Computed values

Formula; Case; Functional; Density of states within about 0.2 eV of the Fermi level [states/eV per atom]
Ti2O; film with its surfaces parallel to the (10-11) planes, about 11 Å thick, with Ni for the outermost Ti; DFT (PBE); 0.759